Computed values

HF adsorbed on Si-terminated tetragonal WSi2(112) / rev-vdW-DF2 / fluorine–hydrogen bond length in the adsorbate 0.95 angstrom
manganese–cesium neutral-atom pair in isolation, head-on approach along the lowest potential curve found, at the stated c.m. energy / scalar-relativistic r²SCAN (remark: not checked against measurements) / distance of closest approach at 1000 eV 0.620 angstrom / distance of closest approach at 3000 eV 0.4449 angstrom
HfO$_2$ (polar orthorhombic Pca2₁) doped with Ba on 3.12% of the cation sublattice and charge-balanced by vacancies on 1.56% of O sites, (111) film, +3% biaxial strain, Hf$_{31}$BaO$_{63}$ SQS cell, homogeneous polarization switching with polar and spacer layers interchanged / r²SCAN+rVV10 (remark: not checked against measurements) / ferroelectric switching energy barrier 48.7 meV per formula unit / E$_{reversed}$ − E$_{initial}$ (dopants fixed in place) 12.9 meV per formula unit / half of the polarisation reversal 2P_s along the c-axis 40.9 μC/cm2 / out-of-plane spontaneous polarisation 23.0 μC/cm2
clean silicon (001) surface with a 2×1 reconstruction, reaction SiH3CH3(g) → SiH2CH3* + H* (dissociative adsorption; SiH2CH3 goes to the Ge atom and H to the Si atom) at the two atoms of one dimer (bare Si and bare Ge), periodic surface cell, 2.36 nm² / transition-state theory on rev-vdW-DF2//r²SCAN+rVV10 (remark: r2SCAN+rVV10 missed its lab check on barriers) / log10 of the reaction rate per free site in s⁻¹ from the gas at 1 Torr and 400 °C 2.0 / log10 of the reaction rate per free site in s⁻¹ from the gas at 1 Torr and 600 °C 2.0 / log10 of the reaction rate per free site in s⁻¹ from the gas at 1 Torr and 800 °C 2.1 / log10 of the reaction rate per free site in s⁻¹ from the gas at 1 Torr and 1000 °C 2.1 / log10 of the rate constant in s⁻¹ from the adsorbed state at 400 °C 8.7 / log10 of the rate constant in s⁻¹ from the adsorbed state at 600 °C 9.6
gaseous GeH(SiH3), name: hydrido(silyl)germanium / ωB97X-D3(BJ) / zero-point vibrational energy (ZPVE) 0.826 eV / lowest harmonic frequency 93 1/cm / highest harmonic frequency ω$_{max}$ 2232 1/cm
Rh_4 cluster adsorbed on Mo(110), most stable isomer not lying flat on the surface / r²SCAN+rVV10 / smallest Rh-Rh separation within the cluster 2.46 angstrom / shortest bond length to surface Mo 2.41 angstrom / total Bader charge of the cluster -1.72 e / cluster-projected net spin moment, Hirshfeld scheme 0.7 μ_B / cluster–support adhesion energy, E$_{adh}$ (gas-phase cluster fixed in the adsorbed geometry as reference, positive for binding) 13.21 eV
dehydrated a-SiO$_2$ surface carrying free OH groups (1.4 per nm²) alongside strained, exposed Si atoms, C atom (in C5H9O2; bonded to 3 H and C; one of 3 alike) of reacted tBuCOOH (split into C5H9O2 (on Si) and H (on O)), areal coverage of 0.69 per square nanometer / r²SCAN ΔSCF on r²SCAN+rVV10 geometries (remark: its lab check passed, but had no case like this; one small patch, and a learned potential made the glass; the surface is metastable, as it has a lower form; other products may be lower) / E$_B$(C 1s) (adsorbate-free surface E$_{vac}$ = 0, calibrated to one experimental line) 290.71 eV
gas-phase reaction GaH2Br → GaHBr + H / r²SCAN-D4//PBE0-D3(BJ) (remark: not checked against measurements) / ΔH$_{diss}$(298 K) of the bond 313.5 kJ/mol
R3m-phase InGaZnO$_4$ doped on the Zn site at Nb/(Nb + Zn) = 25 at.% (3.1×10²¹ Nb atoms/cm³), crystal with separate Ga and Zn layers, periodically repeated neutral dopants, lattice parameters fixed at the undoped r2SCAN values / r2SCAN (remark: not checked against measurements) / mean lattice strain Δa/a on cell relaxation 1.085 % / c-axis strain ε$_c$ for an unconstrained cell 1.515 % / relative change in lattice parameter perpendicular to c at zero stress 0.870 % / linear lattice strain per unit dopant concentration 3.54 Å^3 / calculated lattice-strain contribution to the doping-induced band gap change -0.136 eV
gaseous OSiMe3⁺, singlet, rearranged, cation of: trimethylsiloxyl radical / ωB97X-D3(BJ) / shortest C–H distance 1.097 angstrom / shortest Si–C distance 1.816 angstrom / Si–O distance 1.573 angstrom
amorphous HfO$_2$ surface with an OH density of 6.7 nm⁻², (cyclopentadienyl)tris(dimethylamido)hafnium adsorbed on a full inhibitor layer of iodoethane (bound by EtI → C2H5* + I*; 1.7 per nm²), less one molecule per cell,, simulation cell cross-section 1.19 nm² / transition-state theory on r²SCAN+rVV10 (remark: not checked against measurements; one patch of a glass that a learned potential made; with estimated vibrations) / molecular desorption activation energy from the local Arrhenius slope at 250 °C 1.24 eV / log10 of the prefactor of molecular desorption in s⁻¹ at 250 °C 19.1 / log10 of the rate constant for non-dissociative desorption in s⁻¹ at 150 °C 4.3 / log10 of the rate constant for non-dissociative desorption in s⁻¹ at 250 °C 7.1 / log10 of the rate constant for non-dissociative desorption in s⁻¹ at 350 °C 9.0
SiH$_2$CH$_2$CHCH$_2$* → CH$_2$CHCH$_2$* + SiH$_2$* reaction on silicon-terminated MnP-type RhSi(011) (axes b < a < c) / RPBE//rev-vdW-DF2 (remark: not checked against measurements) / ΔE of reaction with adsorbates at infinite separation -0.14 eV
sulfur–rhenium neutral-atom pair in isolation, lowest-lying state found, rV(r)/(Z_1Z_2) in atomic units / scalar-relativistic r²SCAN (remark: not checked against measurements) / screening function χ at an internuclear separation of 0.6 Å 0.0316 / screening function χ at an internuclear separation of 0.7 Å 0.0217 / screening function χ at an internuclear separation of 0.8 Å 0.0152 / screening function χ at an internuclear separation of 0.9 Å 0.0105
amorphous InGaZnO4 of low density (5.24 g/cm³), Ga atom (neighbours O at 1.81, 1.84, 1.85 and 1.88 Å; nearest metal Ga at 3.04 Å; 4.34 Å from the defect) at an O vacancy (charge +1; the missing O was bonded to 2 Ga and 1 Zn; nearest metals Ga at 1.7 Å, Ga at 1.8 Å, Zn at 3.3 Å, Ga at 3.9 Å and In at 3.9 Å) / r2SCAN (remark: a learned potential made the glass; this form is never the stable one in HSE06) / s-channel spin population in the atom's projector augmented-wave sphere 0.005 electrons / l = 1 projected spin population in the atom's PAW augmentation sphere 0.004 electrons / l = 2 spin population in the atom's PAW augmentation sphere 0.001 electrons
clean (0001) face of α-phase Al$_2$O$_3$, etch step *Al + *OH + HBr(g) → *Al-Br + H2O(g) (HBr turning OH into H2O; once the site has reacted with 1 HBr), supercell cross-section 1.37 nm² / RPBE//r²SCAN+rVV10 (remark: not checked against measurements; the barrier may be largely the molecule's release from another site) / intrinsic activation barrier (referenced to the adsorbed reactants) 0.56 eV / barrier height relative to the separated reactants 0.08 eV / reverse barrier from the adsorbed products 0.86 eV / overall reaction barrier, taken as the greatest climb from any state to a later one on the energy profile including desorption 0.64 eV
elementary step CH$_3$NC(CH$_3$)NCH* + O* → CH$_3$NC(CH$_3$)NC* + OH* on Ir(111) / harmonic transition-state theory on optB88-vdW//rev-vdW-DF2 (remark: the same calculation in rev-vdW-DF2 missed its lab check on barriers) / log₁₀(k$_1$/s⁻¹), forward step, per site with θ = 1 for each adsorbed reactant, T = 200 °C -1.1 / log₁₀(k$_1$/s⁻¹), forward step, per site with θ = 1 for each adsorbed reactant, T = 300 °C 1.4 / log₁₀(k$_1$/s⁻¹), forward step, per site with θ = 1 for each adsorbed reactant, T = 400 °C 3.2 / log10 of the reverse rate constant in s⁻¹ at 300 °C, per site at unit coverages 2.4
5-atom Ta cluster on CH$_3$-covered Si(111) with full coverage of one CH$_3$ on each top-layer Si atom, most stable structure located, not reacted with the substrate / rev-vdW-DF2 (remark: the same calculation in r2SCAN+rVV10 missed its lab check; rests on an intact structure that is metastable against reacting with the surface) / per-atom energy with the bulk metal as zero 3.35 eV / cluster binding energy per atom with respect to atoms in vacuum (> 0 if bound) 4.90 eV / dissociation energy into adsorbed 3-atom and 2-atom clusters 7.47 eV
non-crystalline In–Ga–Zn oxide with [In]:[Ga]:[Zn] = 1:3:2, In atom (bonded to 5 O; 2.67 Å from the defect) at interstitial H (charge +1; as a hydroxyl; nearest metals Ga at 2.4 Å, In at 2.7 Å, In at 2.7 Å, Ga at 3.0 Å and Zn at 3.3 Å) / r2SCAN (remark: such values missed their lab check, which had only other elements; a learned potential made the glass; the sign means little, as η is near 1) / C_Q(¹¹⁵In) -171 MHz / η$_Q$ 0.91
Rh2Si [Pnma], randomly placed Rh vacancies, 6.2 per 100 lattice sites, or 9% of the Rh sites, atoms at rest, averaged over directions / r²SCAN + Kubo-Greenwood on PBEsol geometries (remark: not checked against measurements; may be somewhat high, as the method gives the perfect crystal a resistivity too; the perfect host distorts too) / residual resistivity ρ$_0$ 121 μΩ-cm / ratio of residual resistivity ρ$_0$ to defect content 19 μΩ cm per % of sites
Rh_5 cluster adsorbed on Cu(111), most stable structure located, not reacted with the substrate / PBEsol (remark: the same calculation in r2SCAN+rVV10 missed its lab check; the program warned about an electronic state) / island binding energy per atom with respect to well-separated adatoms (> 0 if bound) 1.07 eV / reaction energy for cluster(N) → cluster(N−1) + isolated adatom, all adsorbed 1.28 eV / per-atom energy with the bulk metal as zero 1.42 eV / cluster binding energy per atom with respect to atoms in vacuum (> 0 if bound) 5.25 eV / dissociation energy into adsorbed 3-atom and 2-atom clusters 1.83 eV
HNEtMe adsorbed on Ru(0001), with a full layer of H in fcc hollows, coverage 0.99 per nm², intact / rev-vdW-DF2 (remark: not checked against measurements) / adsorption energy E$_{ads}$ (negative = exothermic) -0.55 eV
HCl(ads) on (Ni,Si)-terminated NiSi(111) with O preadsorbed at 10.4 nm⁻², cell cross-section 1.16 nm^2 / rev-vdW-DF2 (remark: the surface itself rearranges; the layer rearranges into a lower form than its reference; the layer has a lower arrangement that the search missed; the search may have missed a lower arrangement of the layer; may include a further rebuilding of the surface) / total net Bader charge summed over the adsorbate atoms 0.05 e / adsorption-induced work function shift Δφ -0.11 eV / wavenumber of the stiffest harmonic adsorbate mode 2286 1/cm
Ru_6 cluster supported on a MoSe$_2$ monolayer, unreacted with the surface / rev-vdW-DF2 (remark: the same calculation in r2SCAN+rVV10 missed its lab check; its magnetic state differs between methods) / energy of the heaped or upright form less the flat-lying form -1.61 eV
amorphous In-Ga oxide (In:Ga = 1:2), O atom (bonded to 3 Ga; 3.25 Å from the defect) at an O vacancy (charge 0; the missing O was bonded to 1 In and 2 Ga; nearest metals Ga at 1.6 Å, Ga at 1.7 Å, In at 2.2 Å, In at 3.3 Å and Ga at 3.5 Å) / LAK on r²SCAN geometries (remark: such values missed their lab check; a learned potential made the glass) / oxygen-17 quadrupolar coupling C_Q 5.93 MHz
the gas-phase dissociative electron attachment e⁻ + Bi(OH) → Bi⁻ + OH / PBE0-D3(BJ)//ωB97X-D3(BJ) (remark: not checked against measurements) / thermochemical onset at 0 K 1.59 eV
aqueous half-reaction [CeF3(H2O)5]⁺ + e⁻ ⇌ [CeF3(H2O)3] + 2 H2O / r²SCAN-D4/SMD//B3LYP-D4 with 12 explicit outer waters (remark: the method's mean absolute error on like measurements is 0.30 V; Ce's f orbital was held fixed, which can move it by several kJ/mol) / standard reduction potential E° versus the standard hydrogen electrode 0.21 V
a shorted capacitor of polar (Pca21) Hf0.5Zr0.5O2 (001) between Mo(110) electrodes, 8 cation planes thick, ordered alloy, bcc Mo strained to fit the film, abrupt single-domain model, polarization counted from cubic fluorite, with 1/2 O added and 1/2 H added for each outermost cation at its top interface, polarized toward the top interface, planes counted from the interface that the polarization points away from / r²SCAN+rVV10 (remark: not checked against measurements) / layer-projected DOS at the Fermi energy, cation layer 1 0.085 per eV per cation / layer-projected DOS at the Fermi energy, cation layer 2 0.0047 per eV per cation / layer-projected DOS at the Fermi energy, cation layer 3 0.00026 per eV per cation / layer-projected DOS at the Fermi energy, cation layer 4 2.3e-05 per eV per cation / layer-projected DOS at the Fermi energy, cation layer 5 3e-05 per eV per cation / layer-projected DOS at the Fermi energy, cation layer 6 0.00036 per eV per cation
gaseous AlHBr2, name: dibromohydridoaluminium / ωB97M-V without VV10//ωB97X-D3(BJ) (remark: not checked against measurements) / rotationally averaged electronic polarisability in the static limit 10.2 Å^3
ZnSe [F-43m], coherent twin boundary on (111), a rotation twin, under 2% tensile biaxial strain in the plane / LDA on r²SCAN geometries (remark: not checked against measurements) / fault energy per unit area 14.6 mJ/m²
beta-N$_4$Si$_3$, N$_\text{i}$ center, spin state with total moment 1 μB for defect charge -2 and 0 μB for defect charge -3, metastable form of the defect at charge -3 / HISS + one-dimensional multiphonon theory with HSE06 coupling (remark: one charge is never the lowest (negative U); the repulsion is overstated; depends on where the coupling is taken; such values missed their lab check badly, and real capture can be far faster) / electron capture cross-section σ$_n$ at 300 K via direct multiphonon emission, defect charge q = -2 before capture 4.2e-21 cm²
bare Cu2O(111), ordered monolayer of the phosphonic acid C12H11O3P (R-PO(OH)2 → RPO3H* + H*, R = biphenyl-4-yl, H* on a surface anion), 4.84 molecules per nm², 3 per cell / BEEF-vdW on rev-vdW-DF2 geometries (remark: this kind of calculation missed its lab check; such changes were mostly too negative; a non-stoichiometric surface may be more stable; not every molecule is bonded to the surface; protons moved, so the layer isn't quite the equation's product; includes a rearrangement of the surface) / surface-dipole contribution to the work function change on coating (vacuum-level step, no band bending) -1.35 eV
Gd-substituted wurtzite GaN (33.3% cation-site substitution), (0001) film, biaxial strain ε = +2%, one quasi-random cation arrangement in a Ga$_{32}$Gd$_{16}$N$_{48}$ cell / PBEsol (remark: the same calculation in HSE06 missed its lab check; 4f levels left out) / calculated E$_{gap}$ (counting any defect levels) 1.6 eV